DFT-r2SCAN run on sinoite (disilicon dinitride oxide), H_i center finished: nearest-neighbour H–N distance, charge state +1 = 1.05 Å, nearest-neighbour H–Si distance, charge state -1 = 1.53 Å
r2SCAN+rVV10 run on clean β-Si3N4(0001) surface, P atom (in PH2; bonded to 2 H, and to Si of the surface) of reacted PH3 (split into PH2 (on Si) and H (on N)), coverage 0.67 per nm² (remark: the surface is metastable, as it has a lower form; other products may be lower) finished: P–H bond length = 1.42 Å, length of the P-Si bond to the substrate = 2.27 Å, vertical position with respect to the top non-H surface atom prior to adsorption = 1.7 Å
HSE06 ΔSCF on r2SCAN+rVV10 geometries run on AlN(0001) with 75% NH2 and 25% NH3 on the top-layer Al sites, surface N atom (bonded to 2 H and Al, and to Al of the adsorbate; donating 2 H bonds to N; 0.1 Å above the adsorbate-free surface's top heavy atom) beside intact adsorbed AlMe2(OiPr), coverage 1.00 per nm² (remark: its lab check passed, but had no case like this; the slab has an unscreened polarization field; the slab's own field lowers the top's lines by roughly 0.55 eV against the substrate's) finished: N 1s BE (vs. E_vac of the adsorbate-free surface, one-point calibration to experiment) = 402.03 eV, N 1s chemical shift referenced to the substrate's own N 1s line = 1.27 eV
ωB97M-V/C-PCM//B3LYP-D4 run on the aqueous reaction H2O + [In(OH)3(NH2)]⁻ → NH3 + [In(OH)4]⁻, undissociated molecules at 1 mol/L in pure water, no explicit solvent (remark: checked against only a few measurements) finished: reaction Gibbs energy ΔrG at 25 °C = -45.8 kJ mol⁻¹
r2SCAN-D4//ωB97X-D3(BJ) run on gas-phase DI process e⁻ + Ni(PF3)3 → 2e⁻ + Ni(PF3)2⁺ + PF3 (remark: not checked against measurements; the double hybrid and the other functionals disagree) finished: minimum energy thermochemically required for the reaction at 0 K = 9.62 eV
rev-vdW-DF2//r2SCAN+rVV10 run on 2×1-reconstructed Si0.5Ge0.5(100) surface, one H per dimer atom, etch step (*Ge)(*GeH)(*Si)SiH + H2O(g) → (*Ge)(*GeH)(*Si)Si(OH) + H2(g) (H2O replacing H), at a site where one Si atom starts bonded to H at 1.49, Si at 2.36, Ge at 2.40, Ge at 2.45 Å, 1.22 nm² cell (remark: r2SCAN+rVV10 missed its lab check on barriers; one random arrangement of the alloy) finished: activation energy from the adsorbed state = 1.49 eV, relative energy of the transition state, with the separated reactants as zero = 1.28 eV, barrier for the reverse step, starting from the adsorbed products = 1.96 eV, overall barrier height with desorption, max(Ej − Ei) for state j after state i = 1.49 eV
rev-vdW-DF2 run on atomic Mo adsorbed on Mo(321) precovered with 7.2 Cl per nm², 1.11 nm² cell finished: nearest-neighbor distance from adsorbate Mo to surface Mo = 2.50 Å
HSE06 on r2SCAN geometries run on In-Ga-Zn oxide (amorphous, 3:1:2 metal atomic ratio), O atom (bonded to 2 In and 1 Ga; 2.50 Å from the defect) at an O vacancy (charge +2; the missing O was bonded to 2 In, 1 Ga and 1 Zn; nearest metals In at 2.1 Å, In at 2.3 Å, Ga at 2.4 Å, Zn at 2.9 Å and Ga at 3.3 Å) (remark: such values missed their lab check; a learned potential made the glass; includes a lasting rearrangement of the glass) finished: oxygen-17 quadrupolar coupling C_Q = 5.39 MHz
LAK on r2SCAN geometries run on In-Ga-Zn oxide (amorphous, 10:1:1 metal atomic ratio), O atom (of those within 4 Å) whose 1s level changes most at an O vacancy (charge +2) (remark: such values missed their lab check; a learned potential made the glass; some sites aren't minima in HSE06; some sites include a lasting rearrangement of the glass) finished: mean absolute nuclear quadrupole coupling constant C_Q of oxygen-17 across 16 sites = 2.98 MHz, lowest absolute value of C_Q(¹⁷O) across 16 sites = 1.36 MHz, max abs(C_Q) of ¹⁷O over 16 sites = 5.32 MHz, ¹⁷O NQCC (C_Q) magnitude scatter (1σ, N = 16 sites) = 1.03 MHz, mean abs(C_Q) of ¹⁷O bonded to 3 In and 1 Zn (3 sites) = 2.67 MHz, size of the quadrupole coupling C_Q of ¹⁷O (mean over the 6 sites where it's bonded to 4 In) = 2.45 MHz
DFT-r2SCAN run on the Σ9 (114)[1-10] symmetric tilt grain boundary in rock-salt ZrN (remark: not checked against measurements) finished: work of separation W_sep to relaxed, clean crystal surfaces = 2.03 J/m^2, Griffith work of fracture of the perfect crystal on the boundary planes = 4.31 J/m^2
ωB97X-D3(BJ) run on transition state of the gas-phase protolysis Ni(CH2CHCH2)Cp + CH3OH → Ni(CH3O)Cp + CH3CHCH2, triplet path finished: d(H–C) of the forming bond = 1.42 Å, H–C Mayer bond order (forming bond) = 0.52
r2SCAN + spin-orbit coupling + Boltzmann transport with a constant relaxation time run on trigonal Al2 Ge2 La1 (No. 164), r2SCAN structure (remark: the same calculation in r2SCAN missed its lab check on Hall coefficients for a constant mean free path; so anisotropic that a polycrystal's value can lie far from the mean) finished: normal Hall coefficient at 295 K (low field along a, negative for n-type conduction) = -2.33 ×10⁻¹⁰ m³/C, RH (ordinary, B → 0, B ∥ c, T = 295 K, negative if electron-like) = -1.68 ×10⁻¹⁰ m³/C, ordinary ⟨RH⟩ (295 K, B → 0, orientation average) = -2.11 ×10⁻¹⁰ m³/C
HISS run on alpha-quartz silicon(IV) oxide (No. 154), C_O center, net spin 1 μB at charge -1 and 0 μB at charge -2 (remark: this method missed its lab check) finished: ε(−/2−) − Ev = 6.59 eV, Ec − ε(−/2−) = 2.39 eV
HSE06-D3(BJ)//r2SCAN+rVV10 with a ωB97M-V cluster correction run on 4H-SiC(0001), with one OH on each top Si atom, reaction O-H* + MoCl5 → O-MoCl4* + HCl, 0.98 nm² cell (remark: r2SCAN+rVV10 missed its lab check on barriers; a higher saddle may lie on the way; on the hexagonally stacked one of this polytype's two terraces) finished: transition-state level, with the zero of energy at the separated reactants = 0.15 eV
r2SCAN-D4//ωB97X-D3(BJ) run on process ClO2F(g) + e⁻ → ClOF(g) + O⁺(g) + 2e⁻ (remark: not checked against measurements) finished: minimum energy thermochemically required for the reaction at 0 K = 17.06 eV
ωB97X-D3(BJ) run on gaseous FeO(OH)⁺, quintet, cation of: hydroxooxoiron finished: vibrational zero-point energy = 0.444 eV
ωB97X-D3(BJ) run on gas-phase reaction Mo(cyclo[CH2CHCHCHCHCHCH])(CO)2 + Si(NH2)4 → MoH(cyclo[CH2CHCHCHCHCHCH])(NHSi(NH2)3)(CO)2, second reactant: a molecular model of an amino group; surface modeled: silicon nitride finished: activation entropy ΔS‡ at 298 K and 1 bar for the singlet pathway from isolated reactants = -175.7 J/(mol K), ΔZPVE from the separated reactants to the singlet TS = -9.1 kJ mol⁻¹
transition-state theory on optB88-vdW//r2SCAN+rVV10 run on bare Cu(111), reaction aniline → NHPh* + H* (by N-H scission), 0.88 nm² cell, gas at 10 Pa (remark: r2SCAN+rVV10 missed its lab check on sticking probabilities; assumes that the H is carried off) finished: log10 of the net rate per site in s⁻¹ at 150 °C, ignoring competing reactions = -5.7, log10 of the net rate per site in s⁻¹ at 250 °C, ignoring competing reactions = -4.7, log10 of the net rate per site in s⁻¹ at 350 °C, ignoring competing reactions = -4.0, log10 of the net rate per site in s⁻¹ at 450 °C, ignoring competing reactions = -3.5
DFT-r2SCAN run on N-doped m-HfO2 (P21/c), 6.25% of anion sites substituted, with 3.12% compensating O vacancies, stress-free, Hf32O58N4 cell (remark: not checked against measurements) finished: ΔE relative to the polar Pca2_1 phase = -71.4 meV per formula unit
a collision-limit estimate on CCSD(T)//PBE0-D3(BJ) run on gas-phase reaction RhF → Rh + F (remark: not checked against measurements; spin-orbit coupling is treated only roughly; a ground state's spin is unsure; the program warned about an electronic state) finished: log10(k∞,max/s⁻¹) at 200 °C = -31.8, log10(k∞,max/s⁻¹) at 300 °C = -23.6, log10(k∞,max/s⁻¹) at 400 °C = -17.9
rev-vdW-DF2 run on tetragonal dicobalt boride (No. 140) (remark: not checked against measurements) finished: formation energy from the elements = -0.2 eV/atom
r2SCAN ΔSCF on r2SCAN+rVV10 geometries run on a-HfO2 with OH coverage of 6.7 nm⁻², surface Hf atom (bonded to 6 O, and to N of the adsorbate; 3.2 Å below the adsorbate-free surface's top heavy atom) beside intact adsorbed SiMe3(NMe2), coverage 0.84 per nm² (remark: its lab check passed, but had no case like this; one small patch, and a learned potential made the glass; less sure for a transition metal in a compound) finished: Hf 4f7/2 chemical shift referenced to the substrate's own Hf 4f7/2 line = 0.28 eV, initial-state Hf 4f7/2 chemical shift referenced to the substrate signal = 0.26 eV, relaxation contribution to the Hf 4f7/2 chemical shift with respect to the substrate peak = 0.02 eV
r2SCAN+rVV10 run on perovskite LaScO3, (110) film at 0% biaxial strain, space group P-1 (remark: not checked against measurements) finished: average distance from La to its bonded neighbors = 2.518 Å, shortest La–ligand distance = 2.383 Å, effective coordination number (ECoN) of La = 6.6, maximum atomic displacement of La relative to its ideal position = 0.24 Å, average distance from Sc to its bonded neighbors = 2.097 Å, shortest Sc–ligand distance = 2.089 Å
transition-state theory on rev-vdW-DF2//r2SCAN+rVV10 run on bare Ru(0001), reaction [C2H2N3]H* + HfCl4 → [C2H2N3]HfCl3* + HCl at a full inhibitor layer of 1,2,4-triazole (bound by triazole → C2H3N3*; 3.8 per nm²), 1.57 nm² cell, gas at 10 Pa (remark: not checked against measurements; from a constrained structure, not a true saddle; the true top may be higher; with estimated vibrations) finished: Ea(from adsorbed state, 250 °C) in the Arrhenius rate law = 1.59 eV, base-10 logarithm of the unimolecular rate constant from the adsorbed state in s⁻¹ at 250 °C = -2.2, log10 of the reaction probability at 250 °C = -0.1
r2SCAN+rVV10 run on bare Si(100), with buckled dimers (p(2×2)), surface Si atom (bonded to 3 Si, and to N of the adsorbate; 0.4 Å below the adsorbate-free surface's top heavy atom) beside intact adsorbed aniline, coverage 0.85 per nm² finished: Si-Si bond length (min) = 2.35 Å, maximum Si–Si bond length = 2.40 Å, silicon–nitrogen bond distance to the adsorbate = 2.08 Å
PBE0-D3(BJ) run on gas-phase reaction V(NtBu)F3 → V(NtBu)F2 + F finished: reactant V-F distance to the leaving group = 1.736 Å, cumulative Wiberg-Mayer bond order of the leaving ligand to the remaining fragment = 0.78, compliance-based force constant of the bond that breaks = 447 N/m, total Bader charge of the departing ligand in the reactant complex = -0.62 e, De to unrelaxed fragments = 519 kJ mol⁻¹
r2SCAN-D4//ωB97X-D3(BJ) run on gas-phase dissociation MoO2Cl2(NMe3) → MoOCl2(NMe3) + O (remark: not checked against measurements; a ground state's spin is unsure) finished: dissociation energy at 0 K = 5.94 eV
r2SCAN+rVV10 run on ZrO2 doped with 6.25% Mo (cation-site basis) in the polar orthorhombic Pca2_1 phase, with 3.12% cation vacancies (cation-site basis) as charge compensation, stress-free, one quasi-random Zr29Mo2O64 cell, lowest unconstrained path found for polarization reversal in 32 formula units (remark: not checked against measurements) finished: switching barrier Eb = 21.7 meV per formula unit
DFT-r2SCAN run on indium gallium oxide (amorphous, 1 In per 2 Ga), O atom (bonded to 1 In and 2 Ga; 3.14 Å from the defect) at an O vacancy (charge 0; the missing O was bonded to 4 Ga; nearest metals Ga at 1.8 Å, Ga at 2.1 Å, Ga at 2.3 Å, Ga at 2.3 Å and Ga at 3.2 Å) (remark: such values missed their lab check; a learned potential made the glass) finished: oxygen-17 quadrupolar coupling C_Q = 4.22 MHz, electric field gradient asymmetry parameter = 0.37
DFT-r2SCAN run on amorphous InGaZnO4, Ga atom (neighbours O at 1.84, 1.84 and 1.90 Å; nearest metal Zn at 3.03 Å; 1.73 Å from the defect) with the most spin in its sphere at an O vacancy (charge +1; the missing O was bonded to 1 Ga and 2 Zn; nearest metals Ga at 1.7 Å, Zn at 2.1 Å, Zn at 2.4 Å, Ga at 3.2 Å and Ga at 3.4 Å) (remark: a learned potential made the glass; it may ionize in a larger cell; this form is never the stable one in HSE06) finished: integrated s spin density within the atom's PAW sphere = 0.104 electrons, p-electron spin moment of the atom within its PAW sphere = 0.095 electrons, d-orbital spin population in the atom's PAW sphere = 0.005 electrons
r2SCAN+rVV10 run on clean CoSi2(111) surface with Si–Co–Si trilayer termination, surface Si atom (bonded to 3 Co and 2 Si, and to Cl of the adsorbate; level with the adsorbate-free surface's top heavy atom; one of 2 alike) beside intact adsorbed InCl3, coverage 0.91 per nm² (remark: at best metastable, as a reacted form is lower) finished: shortest Si–Co bond = 2.26 Å, d_max(Si–Co) = 2.29 Å, Si-Si bond length (min) = 2.55 Å, maximum Si–Si bond length = 2.56 Å, silicon–chlorine bond distance to the adsorbate = 2.22 Å
detailed balance with unit sticking on optB88-vdW//rev-vdW-DF2 run on Al(CH3CH(CH2)CH3)2(CH3CH(CH3)O) adsorbed on Al-terminated γ-TiAl(110) (remark: the same calculation in rev-vdW-DF2 missed its lab check on binding energies; some starts fell apart, so it may be short-lived) finished: log10 of the desorption rate constant in s⁻¹ at 200 °C = -2.5, log10 of the desorption rate constant in s⁻¹ at 300 °C = 1.4, log10 of the desorption rate constant in s⁻¹ at 400 °C = 4.0